Calculated properties

Ba2Mg4ZnGa3 (P-4m2, no. 115) by r²SCAN → EFG tensor eigenvalue Vzz for Ba 3.46 ×10²¹ V/m², ηQ(Ba) 0.21, unsigned quadrupole coupling constant (QCC) of Ba 19.8 MHz, maximum barium nuclear quadrupole resonance (NQR) frequency 9.96 MHz
C9H20Br5N (I-4, no. 82) by r2SCAN+rVV10 → EFG tensor eigenvalue Vzz for N -0.049 ×10²¹ V/m², ηQ(N) 0.00, unsigned quadrupole coupling constant (QCC) of N 0.024 MHz, maximum nitrogen nuclear quadrupole resonance (NQR) frequency 0.018 MHz
YZrSi (P4/nmm, no. 129) by r²SCAN → EFG tensor eigenvalue Vzz for Si -0.23 ×10²¹ V/m², ηQ(Si) 0.00
Ni7SbAs2 (I4/mmm, no. 139) by r²SCAN → EFG tensor eigenvalue Vzz for Sb -3.16 ×10²¹ V/m², ηQ(Sb) 0.00, unsigned quadrupole coupling constant (QCC) of Sb 41.5 MHz, maximum antimony nuclear quadrupole resonance (NQR) frequency 12.5 MHz, EFG tensor eigenvalue Vzz for As 3.29 ×10²¹ V/m², ηQ(As) 0.00
K2NaAsI6 (R3, no. 146) by r2SCAN+rVV10 → EFG tensor eigenvalue Vzz for Na 0.199 ×10²¹ V/m², ηQ(Na) 0.00, unsigned quadrupole coupling constant (QCC) of Na 0.501 MHz, maximum sodium nuclear quadrupole resonance (NQR) frequency 0.250 MHz, EFG tensor eigenvalue Vzz for As -0.32 ×10²¹ V/m², ηQ(As) 0.00
Cu2CdSiTeS3 (Cm) by r²SCAN → EFG tensor eigenvalue Vzz for Cu 1.70 ×10²¹ V/m², ηQ(Cu) 0.22, unsigned quadrupole coupling constant (QCC) of Cu 9.03 MHz, maximum copper nuclear quadrupole resonance (NQR) frequency 4.55 MHz, EFG tensor eigenvalue Vzz for Cd 6.77 ×10²¹ V/m², ηQ(Cd) 0.37
Y2RhAgAl4 (Amm2, no. 38) by r²SCAN → EFG tensor eigenvalue Vzz for Rh 3.58 ×10²¹ V/m², ηQ(Rh) 0.39, EFG tensor eigenvalue Vzz for Ag 5.69 ×10²¹ V/m², ηQ(Ag) 0.32
ordered Cs1.5Li0.5CeTe3 (C2/m, no. 12) by r2SCAN+rVV10 → EFG tensor eigenvalue Vzz for Li 0.016 ×10²¹ V/m², ηQ(Li) 0.67, unsigned quadrupole coupling constant (QCC) of Li 0.015 MHz, maximum lithium nuclear quadrupole resonance (NQR) frequency 0.008 MHz, EFG tensor eigenvalue Vzz for Ce 3.12 ×10²¹ V/m², ηQ(Ce) 0.05
Ba2RuCuGa6 (R-3m, no. 166) by r²SCAN → EFG tensor eigenvalue Vzz for Ba -8.14 ×10²¹ V/m², ηQ(Ba) 0.00, unsigned quadrupole coupling constant (QCC) of Ba 46.5 MHz, maximum barium nuclear quadrupole resonance (NQR) frequency 23.2 MHz, EFG tensor eigenvalue Vzz for Ru 1.72 ×10²¹ V/m², ηQ(Ru) 0.01
C12H14N2O4S (Pc, no. 7) by r2SCAN+rVV10 → EFG tensor eigenvalue Vzz for S 20.9 ×10²¹ V/m², ηQ(S) 0.63, unsigned quadrupole coupling constant (QCC) of S 35.2 MHz, maximum sulfur nuclear quadrupole resonance (NQR) frequency 18.7 MHz
LaMg2SnN (P4/mmm, no. 123) by r²SCAN → EFG tensor eigenvalue Vzz for La -23.7 ×10²¹ V/m², ηQ(La) 0.00, unsigned quadrupole coupling constant (QCC) of La 118 MHz, maximum lanthanum nuclear quadrupole resonance (NQR) frequency 25.3 MHz, EFG tensor eigenvalue Vzz for Mg -2.66 ×10²¹ V/m², ηQ(Mg) 0.37
ordered Ba0.5Sr0.5AuBi (P-3m1, no. 164) by r2SCAN+rVV10 → EFG tensor eigenvalue Vzz for Ba 0.57 ×10²¹ V/m², ηQ(Ba) 0.00, unsigned quadrupole coupling constant (QCC) of Ba 3.24 MHz, maximum barium nuclear quadrupole resonance (NQR) frequency 1.62 MHz, EFG tensor eigenvalue Vzz for Sr 0.39 ×10²¹ V/m², ηQ(Sr) 0.00
ScRhPdCu (Pmmm, no. 47) by r²SCAN → EFG tensor eigenvalue Vzz for Sc 0.84 ×10²¹ V/m², ηQ(Sc) 0.19, unsigned quadrupole coupling constant (QCC) of Sc 4.49 MHz, maximum scandium nuclear quadrupole resonance (NQR) frequency 0.960 MHz, EFG tensor eigenvalue Vzz for Rh -8.21 ×10²¹ V/m², ηQ(Rh) 0.19
Ca2ScZrBi4 (P2/m, no. 10) by r2SCAN+rVV10 → EFG tensor eigenvalue Vzz for Sc -0.70 ×10²¹ V/m², ηQ(Sc) 0.56, unsigned quadrupole coupling constant (QCC) of Sc 3.71 MHz, maximum scandium nuclear quadrupole resonance (NQR) frequency 0.769 MHz, EFG tensor eigenvalue Vzz for Zr -1.50 ×10²¹ V/m², ηQ(Zr) 0.97
MgAg4Ga2 (Fddd, no. 70) by r²SCAN → EFG tensor eigenvalue Vzz for Ga 6.10 ×10²¹ V/m², ηQ(Ga) 0.47, unsigned quadrupole coupling constant (QCC) of Ga 25.2 MHz, maximum gallium nuclear quadrupole resonance (NQR) frequency 13.1 MHz
Ag2Zn7Al2 (C2/m, no. 12) by r²SCAN → EFG tensor eigenvalue Vzz for Ag 3.55 ×10²¹ V/m², ηQ(Ag) 0.07, EFG tensor eigenvalue Vzz for Al 1.43 ×10²¹ V/m², ηQ(Al) 0.02, unsigned quadrupole coupling constant (QCC) of Al 5.06 MHz, maximum aluminum nuclear quadrupole resonance (NQR) frequency 1.52 MHz
ordered Mg0.25Hg0.75Te (P-43m, no. 215) by r2SCAN+rVV10 → EFG tensor eigenvalue Vzz for Mg 0.00 ×10²¹ V/m², EFG tensor eigenvalue Vzz for Te -17.5 ×10²¹ V/m², ηQ(Te) 0.00
Ca2CuZn (P4/mmm) by r²SCAN → EFG tensor eigenvalue Vzz for Ca 0.13 ×10²¹ V/m², ηQ(Ca) 0.32, unsigned quadrupole coupling constant (QCC) of Ca 0.130 MHz, maximum calcium nuclear quadrupole resonance (NQR) frequency 0.028 MHz, EFG tensor eigenvalue Vzz for Cu 0.86 ×10²¹ V/m², ηQ(Cu) 0.00
PaHIBr (R3m) by r2SCAN+rVV10 → EFG tensor eigenvalue Vzz for H -0.43 ×10²¹ V/m², ηQ(H) 0.00, unsigned quadrupole coupling constant (QCC) of H 0.030 MHz, maximum hydrogen nuclear quadrupole resonance (NQR) frequency 0.022 MHz, EFG tensor eigenvalue Vzz for I 6.26 ×10²¹ V/m², ηQ(I) 0.00
Mg2NbPd8 (C2/m, no. 12) by r²SCAN → EFG tensor eigenvalue Vzz for Mg -0.42 ×10²¹ V/m², ηQ(Mg) 0.46, unsigned quadrupole coupling constant (QCC) of Mg 2.02 MHz, maximum magnesium nuclear quadrupole resonance (NQR) frequency 0.583 MHz, EFG tensor eigenvalue Vzz for Nb 1.25 ×10²¹ V/m², ηQ(Nb) 0.51
Sc4Ni5Zn (P4/mmm, no. 123) by r²SCAN → EFG tensor eigenvalue Vzz for Zn 0.50 ×10²¹ V/m², ηQ(Zn) 0.00, unsigned quadrupole coupling constant (QCC) of Zn 1.48 MHz, maximum zinc nuclear quadrupole resonance (NQR) frequency 0.443 MHz
Cs6RaBr8 (R-3, no. 148) by r2SCAN+rVV10 → EFG tensor eigenvalue Vzz for Cs -2.54 ×10²¹ V/m², ηQ(Cs) 0.95, unsigned quadrupole coupling constant (QCC) of Cs 0.211 MHz, maximum cesium nuclear quadrupole resonance (NQR) frequency 0.041 MHz, EFG tensor eigenvalue Vzz for Ra 0.99 ×10²¹ V/m², ηQ(Ra) 0.00
Zr4FeZn (P4/mcc) by r²SCAN → EFG tensor eigenvalue Vzz for Zn 4.20 ×10²¹ V/m², ηQ(Zn) 0.00, unsigned quadrupole coupling constant (QCC) of Zn 12.4 MHz, maximum zinc nuclear quadrupole resonance (NQR) frequency 3.71 MHz
ordered NbSeI0.5Cl0.5 (Imm2, no. 44) by r2SCAN+rVV10 → EFG tensor eigenvalue Vzz for I -17.6 ×10²¹ V/m², ηQ(I) 0.22, unsigned quadrupole coupling constant (QCC) of I 293 MHz, maximum iodine nuclear quadrupole resonance (NQR) frequency 87.1 MHz, EFG tensor eigenvalue Vzz for Cl -7.41 ×10²¹ V/m², ηQ(Cl) 0.09
V2WO6 (P4_2/mnm, no. 136) by r2SCAN+U → EFG tensor eigenvalue Vzz for V -6.86 ×10²¹ V/m², ηQ(V) 0.20, unsigned quadrupole coupling constant (QCC) of V 8.62 MHz, maximum vanadium nuclear quadrupole resonance (NQR) frequency 1.84 MHz, EFG tensor eigenvalue Vzz for W -9.30 ×10²¹ V/m², ηQ(W) 0.83
HfTiInC (P-6m2, no. 187) by r²SCAN → EFG tensor eigenvalue Vzz for Hf 14.2 ×10²¹ V/m², ηQ(Hf) 0.00, unsigned quadrupole coupling constant (QCC) of Hf 1155 MHz, maximum hafnium nuclear quadrupole resonance (NQR) frequency 247 MHz, EFG tensor eigenvalue Vzz for Ti 2.11 ×10²¹ V/m², ηQ(Ti) 0.00
AgZn3 (Cmcm, no. 63) by r²SCAN → EFG tensor eigenvalue Vzz for Ag -1.27 ×10²¹ V/m², ηQ(Ag) 0.03
Ba6PtAgIn (P312) by r²SCAN → EFG tensor eigenvalue Vzz for In 5.38 ×10²¹ V/m², ηQ(In) 0.00, unsigned quadrupole coupling constant (QCC) of In 100 MHz, maximum indium nuclear quadrupole resonance (NQR) frequency 16.7 MHz
Ni3VSeS3 (R3m, no. 160) by r²SCAN → EFG tensor eigenvalue Vzz for Ni 1.96 ×10²¹ V/m², ηQ(Ni) 0.29, unsigned quadrupole coupling constant (QCC) of Ni 7.67 MHz, maximum nickel nuclear quadrupole resonance (NQR) frequency 3.89 MHz, EFG tensor eigenvalue Vzz for V 0.61 ×10²¹ V/m², ηQ(V) 0.00
Sc2CoPt (P4/mmm, no. 123) by r²SCAN → EFG tensor eigenvalue Vzz for Sc 0.91 ×10²¹ V/m², ηQ(Sc) 0.10, unsigned quadrupole coupling constant (QCC) of Sc 4.82 MHz, maximum scandium nuclear quadrupole resonance (NQR) frequency 1.03 MHz, EFG tensor eigenvalue Vzz for Co -1.56 ×10²¹ V/m², ηQ(Co) 0.00
Mn2WSi (P4/mmm) by r²SCAN → EFG tensor eigenvalue Vzz for Si -1.85 ×10²¹ V/m², ηQ(Si) 0.00
cesium perbromate (I4_1/amd, no. 141) by r²SCAN → EFG tensor eigenvalue Vzz for Cs 0.66 ×10²¹ V/m², ηQ(Cs) 0.00, unsigned quadrupole coupling constant (QCC) of Cs 0.055 MHz, maximum cesium nuclear quadrupole resonance (NQR) frequency 0.012 MHz, EFG tensor eigenvalue Vzz for Br -0.62 ×10²¹ V/m², ηQ(Br) 0.00